Computed values

When trigonal TlCaMnBr6 (P-3, trigonal) is calculated with r²SCAN+U+rVV10, the net magnetic moment μ is 0.00 μ_B/atom.
When monoclinic NiPd8Ag2 (C2/m, monoclinic) is calculated with DFT (r2SCAN), the net magnetic moment μ is 0.29 μ_B/atom.